First-principles data

At the ωB97X-D3(BJ) level, the gas-phase reaction NH3 + cyclo[OSiH2OSiH2OSiH2] → NH2SiH2OSiH2OSiH2OH (second reactant: a molecular model of a siloxane ring of three Si; surface modeled: silica) shows a Hirshfeld charge on the Si at the reaction site in the product of 0.47 e.
According to ωB97X-D3(BJ), the gas-phase reaction CH3CH2OH + cyclo[OSiH2OSiH2] → CH3CH2OSiH2OSiH2OH (second reactant: a molecular model of a siloxane ring of two Si; surface modeled: silica) has a Hirshfeld charge on the Si at the reaction site in the product of 0.47 e.
According to ωB97X-D3(BJ), the gas-phase reaction between SiCl4 and SiCl2 yielding the insertion product Si2Cl6 has a Hirshfeld charge on the Si at the reaction site in the product of 0.24 e.
According to ωB97X-D3(BJ), the gas-phase reaction HF + SiH3OSiOSiH3 → SiHF(OSiH3)2 (second reactant: a molecular model of a twofold Si, which is a silylene; surface modeled: silica) has a Hirshfeld charge on the Si at the reaction site in the product of 0.57 e.
According to ωB97X-D3(BJ), the gas-phase reaction CH3CH2SH + cyclo[NHSiH2NHSiH2] → CH3CH2SSiH2NHSiH2NH2 (second reactant: a molecular model of a silazane ring of two Si; surface modeled: silicon nitride) has a Hirshfeld charge on the Si at the reaction site in the product of 0.33 e.
At the ωB97X-D3(BJ) level, the gas-phase reaction HF + cyclo[OSiH2OSiH2OSiH2] → HOSiH2OSiH2OSiH2F (second reactant: a molecular model of a siloxane ring of three Si; surface modeled: silica) shows a Hirshfeld charge on the Si at the reaction site in the product of 0.51 e.
At the ωB97X-D3(BJ) level, the gas-phase reaction NH3 + cyclo[OSiH2OSiH2] → NH2SiH2OSiH2OH (second reactant: a molecular model of a siloxane ring of two Si; surface modeled: silica) shows a Hirshfeld charge on the Si at the reaction site in the product of 0.46 e.
At the ωB97X-D3(BJ) level, the gas-phase reaction HCl + cyclo[OSiH2OSiH2OSiH2OSiH2] → HOSiH2OSiH2OSiH2OSiH2Cl (second reactant: a molecular model of a siloxane ring of four Si; surface modeled: silica) shows a Hirshfeld charge on the Si at the reaction site in the product of 0.42 e.